{"formula": "bare NiSi(010), in the setting Pnma, whose b is the shortest axis", "case": "C atom (bonded to H and 2 C) of intact adsorbed Ru(EtCp)2, coverage 0.44 per nm²", "xc": "PBEsol ΔSCF on r²SCAN+rVV10 geometries", "remark": "its lab check passed, but had no case like this; the thin slab distorts; the surface is metastable, as it has a lower form; partly dissociated, with a bond stretched by over 18%", "core-level C 1s binding energy (from the Fermi level, calibrated to one measured line) [eV]": 284.03}
{"formula": "amorphous In-Ga-Zn oxide (In:Ga:Zn = 2:3:1)", "case": "In atom (with a share of the trapped electrons; neighbours O at 2.08, 2.12, 2.12 and 2.36 Å; nearest metal Zn at 2.53 Å; 2.2 Å from the defect) at an O vacancy with one H 2.9 Å away (charge -1; as H on metal; the missing O was bonded to 2 In and 2 Ga; the metals nearest to the vacant site are Zn at 0.9 Å, In at 2.2 Å, In at 2.4 Å, Ga at 2.6 Å and Zn at 3.4 Å)", "xc": "HSE06 ΔSCF on r²SCAN geometries", "remark": "not checked against measurements; a learned potential made the glass; metals trap two of the electrons, and in HSE06 such forms are almost never as stable as charge +1; without the cell's charged background, about 0.2 eV higher per unit of positive charge", "core-level In 3d binding-energy shift (relative to its element's mean in the defect-free film) [eV]": -0.58}